Relaxed structures from a DFT study of Mo(cyclo[CCHCHCHCH])Cp adsorbed on Mo/Si-terminated tetragonal MoSi2(110)

They can include metastable forms and reference structures, such as a clean host or a free molecule. Learned potentials proposed many of the starting structures, and made any amorphous part.

A slab (C10H9Mo37Si72), relaxed in rev-vdW-DF2 with the first 54 atoms held:
128
Lattice="13.6297 0 0 -6.8034 11.8102 0 0 0 25" pbc="T T F"
Si 3.422 0.648 6
Si 7.966 0.648 6
Si 12.509 0.648 6
Mo 1.138 1.968 6
Mo 5.681 1.968 6
Mo 10.224 1.968 6
Si -1.147 3.289 6
Si 3.396 3.289 6
Si 7.94 3.289 6
Si 1.154 4.585 6
Si 5.698 4.585 6
Si 10.241 4.585 6
Mo -1.13 5.905 6
Mo 3.413 5.905 6
Mo 7.956 5.905 6
Si -3.415 7.226 6
Si 1.129 7.226 6
Si 5.672 7.226 6
Si -1.113 8.521 6
Si 3.43 8.521 6
Si 7.973 8.521 6
Mo -3.398 9.842 6
Mo 1.145 9.842 6
Mo 5.689 9.842 6
Si -5.683 11.162 6
Si -1.139 11.162 6
Si 3.404 11.162 6
Mo 0 0 8.274
Mo 4.543 0 8.274
Mo 9.086 0 8.274
Si 2.259 1.321 8.274
Si 6.802 1.321 8.274
Si 11.345 1.321 8.274
Si 0.017 2.616 8.274
Si 4.56 2.616 8.274
Si 9.103 2.616 8.274
Mo -2.268 3.937 8.274
Mo 2.275 3.937 8.274
Mo 6.819 3.937 8.274
Si -0.009 5.257 8.274
Si 4.534 5.257 8.274
Si 9.077 5.257 8.274
Si -2.251 6.553 8.274
Si 2.292 6.553 8.274
Si 6.835 6.553 8.274
Mo -4.536 7.873 8.274
Mo 0.008 7.873 8.274
Mo 4.551 7.873 8.274
Si -2.277 9.194 8.274
Si 2.266 9.194 8.274
Si 6.809 9.194 8.274
Si -4.519 10.49 8.274
Si 0.024 10.49 8.274
Si 4.568 10.49 8.274
Mo 5.678 1.96 10.523
Mo 10.221 1.967 10.508
Mo -1.13 5.905 10.505
Mo 3.416 5.921 10.501
Mo 7.955 5.889 10.502
Si -3.413 7.211 10.549
Mo 1.148 9.842 10.512
Mo 5.698 9.853 10.53
Si 7.961 0.648 10.574
Si 12.518 0.649 10.579
Si 3.392 0.655 10.63
Mo 1.13 1.961 10.558
Si -1.144 3.287 10.569
Si 3.395 3.299 10.561
Si 7.937 3.281 10.556
Si 1.154 4.598 10.553
Si 5.695 4.589 10.556
Si 10.239 4.582 10.56
Si 1.13 7.227 10.563
Si 5.675 7.222 10.558
Si -1.113 8.524 10.564
Si 3.431 8.528 10.559
Si 7.975 8.511 10.562
Mo -3.398 9.848 10.552
Si -5.665 11.159 10.63
Si -1.142 11.161 10.572
Si 3.404 11.164 10.56
Mo 9.1 -0.001 12.715
Mo 6.812 3.93 12.699
Mo 11.358 3.926 12.711
Mo 2.277 4.011 12.698
Mo 9.098 7.795 12.693
Mo 0.008 7.879 12.713
Mo 4.558 7.883 12.703
Mo 4.546 0.027 12.822
Si 6.774 1.327 12.837
Si 11.32 1.326 12.788
Si 9.113 2.602 12.803
Si 0.035 2.663 12.833
Si 4.589 2.662 12.798
Si 9.053 5.223 12.809
Si -0.034 5.284 12.807
Si 4.518 5.287 12.809
Si -2.229 6.519 12.807
Si 6.852 6.526 12.807
Si 2.326 6.585 12.809
Si -2.279 9.141 12.804
Si 6.798 9.147 12.811
Si 2.235 9.207 12.814
Si 0.044 10.509 12.819
Si 4.566 10.466 12.791
Mo 6.823 11.78 12.839
Si 2.307 1.522 13.008
Si -4.524 10.278 13.002
H 5.968 11.752 14.661
Mo -4.442 11.795 14.917
C -2.255 11.793 14.971
C -6.689 11.776 15.248
H 4.462 2.157 15.541
H -2.326 9.612 15.517
H 0.378 2.164 15.694
H 7.244 9.581 15.675
C -2.388 10.652 15.84
C 0.618 1.132 15.937
C 4.391 1.114 15.851
C 7.474 10.615 15.922
C 1.401 0.679 17.032
C -5.384 11.075 17.024
C 4.492 0.661 17.218
C -2.295 11.092 17.211
H 1.938 1.314 17.73
H -4.831 10.446 17.715
H 4.512 1.305 18.097
H -2.264 10.438 18.082

A slab (C10H9Mo37Si72), relaxed in rev-vdW-DF2 with the first 54 atoms held:
128
Lattice="13.6297 0 0 -6.8034 11.8102 0 0 0 25" pbc="T T F"
Si 3.422 0.648 6
Si 7.966 0.648 6
Si 12.509 0.648 6
Mo 1.138 1.968 6
Mo 5.681 1.968 6
Mo 10.224 1.968 6
Si -1.147 3.289 6
Si 3.396 3.289 6
Si 7.94 3.289 6
Si 1.154 4.585 6
Si 5.698 4.585 6
Si 10.241 4.585 6
Mo -1.13 5.905 6
Mo 3.413 5.905 6
Mo 7.956 5.905 6
Si -3.415 7.226 6
Si 1.129 7.226 6
Si 5.672 7.226 6
Si -1.113 8.521 6
Si 3.43 8.521 6
Si 7.973 8.521 6
Mo -3.398 9.842 6
Mo 1.145 9.842 6
Mo 5.689 9.842 6
Si -5.683 11.162 6
Si -1.139 11.162 6
Si 3.404 11.162 6
Mo 0 0 8.274
Mo 4.543 0 8.274
Mo 9.086 0 8.274
Si 2.259 1.321 8.274
Si 6.802 1.321 8.274
Si 11.345 1.321 8.274
Si 0.017 2.616 8.274
Si 4.56 2.616 8.274
Si 9.103 2.616 8.274
Mo -2.268 3.937 8.274
Mo 2.275 3.937 8.274
Mo 6.819 3.937 8.274
Si -0.009 5.257 8.274
Si 4.534 5.257 8.274
Si 9.077 5.257 8.274
Si -2.251 6.553 8.274
Si 2.292 6.553 8.274
Si 6.835 6.553 8.274
Mo -4.536 7.873 8.274
Mo 0.008 7.873 8.274
Mo 4.551 7.873 8.274
Si -2.277 9.194 8.274
Si 2.266 9.194 8.274
Si 6.809 9.194 8.274
Si -4.519 10.49 8.274
Si 0.024 10.49 8.274
Si 4.568 10.49 8.274
Mo 5.688 1.969 10.508
Mo 10.226 1.963 10.508
Mo -1.142 5.91 10.522
Mo 3.408 5.916 10.502
Si 5.66 7.217 10.546
Si -1.099 8.516 10.531
Si 7.965 8.51 10.549
Mo 1.151 9.844 10.516
Mo 5.692 9.839 10.51
Si 3.421 0.668 10.613
Si 7.966 0.653 10.577
Si 12.506 0.651 10.582
Mo 1.141 1.965 10.551
Si -1.139 3.279 10.575
Si 3.398 3.296 10.554
Si 7.941 3.283 10.56
Si 1.151 4.593 10.564
Si 5.693 4.585 10.555
Si 10.24 4.574 10.553
Mo 7.971 5.928 10.553
Si -3.42 7.222 10.598
Si 1.135 7.225 10.564
Si 3.426 8.524 10.557
Mo -3.409 9.819 10.568
Si -5.699 11.184 10.554
Si -1.123 11.174 10.55
Si 3.406 11.162 10.567
Mo 6.813 3.937 12.692
Mo 11.342 3.926 12.695
Mo 2.285 3.974 12.692
Mo -0.001 7.888 12.69
Mo 4.554 7.865 12.688
Si -2.128 9.276 12.749
Si -4.629 10.43 12.72
Mo 2.294 11.809 12.71
Mo 6.831 11.77 12.75
Mo 4.514 0.005 12.79
Si 11.335 1.328 12.819
Si 4.59 2.649 12.792
Si 9.116 2.57 12.829
Si 9.049 5.128 12.82
Si -0.019 5.257 12.844
Si 4.497 5.265 12.825
Si -2.184 6.503 12.814
Si 6.76 6.479 12.793
Si 2.307 6.569 12.832
Si 2.254 9.184 12.828
Si 6.707 9.201 12.765
Si 0.08 10.525 12.843
Si 4.566 10.498 12.843
Si 6.753 1.341 12.856
Si 0.001 2.626 12.905
Si 2.18 1.485 12.986
Mo 9.072 7.896 13.122
Mo -4.025 11.644 14.727
C -4.426 9.487 14.857
C -3.365 8.51 15.022
H -2.303 8.74 15.1
C 7.994 8.714 15.057
H 6.991 9.137 15.126
C -3.911 7.21 15.267
C 8.302 7.342 15.293
H -3.345 6.306 15.484
H 7.592 6.553 15.529
H 2.594 2.776 15.619
H 5.024 1.593 15.861
C 2.787 1.786 16.027
C 4.07 1.163 16.148
C 1.807 0.925 16.62
H 0.74 1.122 16.674
C -2.937 11.711 16.79
H -2.163 10.983 17.023
C -4.327 11.583 17.093
H -4.795 10.719 17.559

A slab (C10H9Mo37Si72), relaxed in rev-vdW-DF2 with the first 54 atoms held:
128
Lattice="13.6297 0 0 -6.8034 11.8102 0 0 0 25" pbc="T T F"
Si 3.422 0.648 6
Si 7.966 0.648 6
Si 12.509 0.648 6
Mo 1.138 1.968 6
Mo 5.681 1.968 6
Mo 10.224 1.968 6
Si -1.147 3.289 6
Si 3.396 3.289 6
Si 7.94 3.289 6
Si 1.154 4.585 6
Si 5.698 4.585 6
Si 10.241 4.585 6
Mo -1.13 5.905 6
Mo 3.413 5.905 6
Mo 7.956 5.905 6
Si -3.415 7.226 6
Si 1.129 7.226 6
Si 5.672 7.226 6
Si -1.113 8.521 6
Si 3.43 8.521 6
Si 7.973 8.521 6
Mo -3.398 9.842 6
Mo 1.145 9.842 6
Mo 5.689 9.842 6
Si -5.683 11.162 6
Si -1.139 11.162 6
Si 3.404 11.162 6
Mo 0 0 8.274
Mo 4.543 0 8.274
Mo 9.086 0 8.274
Si 2.259 1.321 8.274
Si 6.802 1.321 8.274
Si 11.345 1.321 8.274
Si 0.017 2.616 8.274
Si 4.56 2.616 8.274
Si 9.103 2.616 8.274
Mo -2.268 3.937 8.274
Mo 2.275 3.937 8.274
Mo 6.819 3.937 8.274
Si -0.009 5.257 8.274
Si 4.534 5.257 8.274
Si 9.077 5.257 8.274
Si -2.251 6.553 8.274
Si 2.292 6.553 8.274
Si 6.835 6.553 8.274
Mo -4.536 7.873 8.274
Mo 0.008 7.873 8.274
Mo 4.551 7.873 8.274
Si -2.277 9.194 8.274
Si 2.266 9.194 8.274
Si 6.809 9.194 8.274
Si -4.519 10.49 8.274
Si 0.024 10.49 8.274
Si 4.568 10.49 8.274
Si 3.411 0.644 10.55
Mo 1.139 1.972 10.514
Mo -1.117 5.916 10.499
Mo 3.416 5.906 10.515
Mo 7.955 5.902 10.522
Mo -3.41 9.827 10.501
Mo 5.69 9.841 10.504
Mo 1.153 9.852 10.523
Si 7.961 0.656 10.61
Si 12.508 0.65 10.569
Mo 5.682 1.97 10.563
Mo 10.223 1.958 10.553
Si -1.133 3.295 10.555
Si 3.397 3.294 10.578
Si 7.944 3.278 10.636
Si 1.15 4.591 10.565
Si 5.713 4.577 10.569
Si 10.248 4.594 10.563
Si -3.411 7.223 10.557
Si 1.135 7.23 10.56
Si 5.675 7.225 10.56
Si -1.12 8.52 10.559
Si 3.43 8.526 10.556
Si 7.968 8.515 10.556
Si -1.151 11.147 10.554
Si -5.683 11.158 10.558
Si 3.404 11.166 10.579
Mo -2.201 3.98 12.696
Mo 2.276 3.96 12.724
Mo 0.015 7.886 12.703
Mo 4.542 7.88 12.703
Mo 9.087 7.857 12.7
Mo -2.331 11.75 12.68
Mo 6.819 11.798 12.712
Si 2.217 1.319 12.795
Si 11.385 1.352 12.834
Si 0.045 2.61 12.819
Mo 6.835 3.949 12.835
Si 0.005 5.308 12.819
Si 4.546 5.282 12.785
Si 9.08 5.297 12.846
Si 6.837 6.548 12.811
Si -2.213 6.551 12.806
Si 2.313 6.558 12.812
Si -2.321 9.184 12.819
Si 2.256 9.198 12.799
Si 6.795 9.198 12.797
Si -4.535 10.437 12.807
Si 0 10.426 12.809
Si 4.58 10.465 12.787
Mo 2.262 11.802 12.817
Si 6.67 1.117 12.88
Si 9.272 2.768 12.902
Si 4.457 2.559 12.965
Mo 7.844 2.138 14.716
H 2.604 11.205 14.842
C 4.683 2.589 15.019
C 6.029 3.244 14.986
H 4.59 1.536 15.307
C 8.931 0.262 15.372
C 5.769 4.584 15.396
C 3.719 3.56 15.498
H 6.529 5.353 15.528
H 10.675 1.642 15.745
H 2.674 3.351 15.733
C 4.382 4.769 15.683
H 0.054 11.275 15.779
C 7.617 0.219 15.975
C 9.647 1.364 15.962
H 3.922 5.707 15.995
C 7.538 1.291 16.907
C 8.776 1.991 16.896
H 6.665 1.558 17.497
H 9.004 2.885 17.474

A slab (C10H9Mo37Si72), relaxed in rev-vdW-DF2 with the first 54 atoms held:
128
Lattice="13.6297 0 0 -6.8034 11.8102 0 0 0 25" pbc="T T F"
Si 3.422 0.648 6
Si 7.966 0.648 6
Si 12.509 0.648 6
Mo 1.138 1.968 6
Mo 5.681 1.968 6
Mo 10.224 1.968 6
Si -1.147 3.289 6
Si 3.396 3.289 6
Si 7.94 3.289 6
Si 1.154 4.585 6
Si 5.698 4.585 6
Si 10.241 4.585 6
Mo -1.13 5.905 6
Mo 3.413 5.905 6
Mo 7.956 5.905 6
Si -3.415 7.226 6
Si 1.129 7.226 6
Si 5.672 7.226 6
Si -1.113 8.521 6
Si 3.43 8.521 6
Si 7.973 8.521 6
Mo -3.398 9.842 6
Mo 1.145 9.842 6
Mo 5.689 9.842 6
Si -5.683 11.162 6
Si -1.139 11.162 6
Si 3.404 11.162 6
Mo 0 0 8.274
Mo 4.543 0 8.274
Mo 9.086 0 8.274
Si 2.259 1.321 8.274
Si 6.802 1.321 8.274
Si 11.345 1.321 8.274
Si 0.017 2.616 8.274
Si 4.56 2.616 8.274
Si 9.103 2.616 8.274
Mo -2.268 3.937 8.274
Mo 2.275 3.937 8.274
Mo 6.819 3.937 8.274
Si -0.009 5.257 8.274
Si 4.534 5.257 8.274
Si 9.077 5.257 8.274
Si -2.251 6.553 8.274
Si 2.292 6.553 8.274
Si 6.835 6.553 8.274
Mo -4.536 7.873 8.274
Mo 0.008 7.873 8.274
Mo 4.551 7.873 8.274
Si -2.277 9.194 8.274
Si 2.266 9.194 8.274
Si 6.809 9.194 8.274
Si -4.519 10.49 8.274
Si 0.024 10.49 8.274
Si 4.568 10.49 8.274
Mo 1.141 1.974 10.514
Mo 5.687 1.965 10.511
Mo 10.227 1.967 10.507
Mo -1.137 5.909 10.511
Mo 7.963 5.904 10.514
Mo -3.401 9.844 10.507
Mo 1.141 9.848 10.514
Mo 5.685 9.835 10.517
Si 7.967 0.649 10.571
Si 12.508 0.649 10.554
Si 3.415 0.653 10.568
Si -1.139 3.285 10.568
Si 3.402 3.293 10.583
Si 7.953 3.283 10.552
Si 1.155 4.591 10.583
Si 5.7 4.585 10.579
Si 10.244 4.583 10.57
Mo 3.413 5.906 10.59
Si -3.414 7.227 10.571
Si 1.128 7.228 10.578
Si 5.668 7.218 10.591
Si -1.125 8.53 10.552
Si 3.425 8.515 10.591
Si 7.969 8.521 10.561
Si -5.681 11.163 10.554
Si -1.142 11.165 10.57
Si 3.406 11.158 10.561
Mo 4.53 0.007 12.713
Mo 9.097 -0.001 12.711
Mo -2.255 3.929 12.713
Mo 6.856 3.916 12.699
Mo -4.542 7.882 12.712
Mo -0.03 7.896 12.698
Mo 6.824 11.807 12.699
Si 2.217 1.335 12.827
Si 6.793 1.325 12.83
Si 11.332 1.335 12.809
Si 0.051 2.587 12.828
Si 4.607 2.593 12.791
Si 9.14 2.601 12.822
Mo 2.275 3.936 12.83
Si -0.053 5.286 12.791
Si 9.076 5.26 12.825
Si -2.244 6.548 12.83
Si 6.885 6.527 12.815
Mo 4.544 7.863 12.821
Si -2.309 9.219 12.822
Si 2.218 9.223 12.813
Si 6.81 9.223 12.791
Si -4.5 10.485 12.809
Si 0.027 10.49 12.825
Si 4.592 10.507 12.79
Si 4.66 5.205 12.986
Si 2.183 6.635 12.984
H 5.002 8.676 14.535
C 2.299 3.972 14.955
Mo 3.425 5.927 14.999
C 4.525 7.851 15.192
H 4.324 3.092 15.462
H 0.523 5.28 15.471
C 3.501 3.752 15.735
C 1.508 4.899 15.739
H 6.365 6.669 15.73
H 2.569 8.844 15.701
C 5.384 7.039 16.026
C 3.381 8.187 16.011
C 3.4 4.467 16.965
C 2.181 5.168 16.968
C 4.894 7.127 17.37
C 3.689 7.818 17.36
H 4.158 4.502 17.743
H 1.833 5.838 17.75
H 5.362 6.668 18.239
H 3.046 7.997 18.221
